According to GLLB-SC, a two-dimensional crystal of SnGeSe2 has a hole mass (harmonic mean over directions) of 0.373 m_e. According to PET-OMat-S (machine-learned potential), TaMoC2 (P4/mmm, no. 123) has a lowest optical phonon at the zone centre (negative if imaginary) of 71.43 cm⁻¹.